Computed values

crystal & space group & theory & result \\
\hline
KCu₂S₂O₁₀H₂ & C2/m & r²SCAN & average K Bader charge 0.90 e; average Cu Bader charge 1.36 e; average H Bader charge 0.62 e; average S Bader charge 4.06 e; average O Bader charge -1.30 e \\
CuAs₇PS₇Cl & P2₁/c & r2SCAN+rVV10 & average Cu Bader charge 0.53 e; average As Bader charge 0.49 e; average P Bader charge 0.96 e; average S Bader charge -0.61 e; average Cl Bader charge -0.66 e \\
TiCuAu4 & Pmmm & r²SCAN & average Ti Bader charge 1.53 e; average Cu Bader charge 0.40 e; average Au Bader charge -0.48 e \\
niobium oxide trichloride & P4̄2₁m & r2SCAN+rVV10 & average Nb Bader charge 2.60 e; average O Bader charge -1.06 e; average Cl Bader charge -0.51 e \\
ordered Mg₀.₂Zn₀.₈Cu₃ & P4/mmm & r²SCAN & average Mg Bader charge 1.58 e; average Cu Bader charge -0.17 e; average Zn Bader charge 0.23 e \\
PtLiF₅ & C2/c & r²SCAN & average Li Bader charge 0.92 e; average Pt Bader charge 2.08 e; average F Bader charge -0.60 e \\
AlIr₄Ca₂Ge₃ & P4̄m2 & r²SCAN & average Ca Bader charge 1.44 e; average Ir Bader charge -1.44 e; average Al Bader charge 1.99 e; average Ge Bader charge 0.30 e \\
CaGeF6 & P312 & r²SCAN & average Ca Bader charge 1.73 e; average Ge Bader charge 2.82 e; average F Bader charge -0.76 e \\
RbTl3U2Se6 & C2/m & r2SCAN+rVV10 & average Rb Bader charge 0.78 e; average Tl Bader charge 0.56 e; average U Bader charge 1.95 e; average Se Bader charge -1.06 e \\
Ca2GaGe2 & P4/mbm & r²SCAN & average Ca Bader charge 1.33 e; average Ga Bader charge -0.41 e; average Ge Bader charge -1.13 e \\
cesium tetrathiotungstate & Pnma & r2SCAN+rVV10 & average Cs Bader charge 0.83 e; average W Bader charge 1.82 e; average S Bader charge -0.87 e \\
Ga₇MgCa₂ & P4̄m2 & r²SCAN & average Ca Bader charge 1.40 e; average Mg Bader charge 1.50 e; average Ga Bader charge -0.61 e \\
In₄Rh₂Y₃ & P6̄ & r²SCAN & average Y Bader charge 1.62 e; average Rh Bader charge -1.55 e; average In Bader charge -0.44 e \\
Ni₅FeV₄ & P4/mmm & r²SCAN & average V Bader charge 0.80 e; average Fe Bader charge 0.30 e; average Ni Bader charge -0.70 e \\
InAu₅La₆ & Immm & r²SCAN & average La Bader charge 1.44 e; average Au Bader charge -1.54 e; average In Bader charge -0.94 e \\
C₁₇H₁₆O₃ & P1̄ & r2SCAN+rVV10 & average C Bader charge 0.15 e; average H Bader charge 0.06 e; average O Bader charge -1.17 e \\
Al₄Au₄La₃ & Immm & r²SCAN & average La Bader charge 1.58 e; average Au Bader charge -2.45 e; average Al Bader charge 1.27 e \\
GaSr₈Ge₂ & C2/m & r²SCAN & average Sr Bader charge 1.03 e; average Ga Bader charge -3.03 e; average Ge Bader charge -2.60 e \\
Y₂Rb₂Se₃S & P3m1 & r2SCAN+rVV10 & average Rb Bader charge 0.79 e; average Y Bader charge 1.99 e; average Se Bader charge -1.38 e; average S Bader charge -1.43 e \\
Ni₄La₂As₃P & P4̄m2 & r²SCAN & average La Bader charge 1.57 e; average Ni Bader charge -0.11 e; average As Bader charge -0.68 e; average P Bader charge -0.66 e \\
PdFr₅O₂Se & P4/mmm & r2SCAN+rVV10 & average Fr Bader charge 0.77 e; average Pd Bader charge 0.03 e; average O Bader charge -1.20 e; average Se Bader charge -1.46 e \\
Sc3PdAl3Sn2 & P-62m & r²SCAN & average Sc Bader charge 1.48 e; average Pd Bader charge -3.21 e; average Al Bader charge 1.07 e; average Sn Bader charge -2.22 e \\
Mg2ZnAl2 & C2/c & r²SCAN & average Mg Bader charge 1.10 e; average Zn Bader charge -1.65 e; average Al Bader charge -0.28 e \\
ZnSeO4 & Pmn21 & r²SCAN & average Zn Bader charge 1.47 e; average Se Bader charge 2.98 e; average O Bader charge -1.11 e \\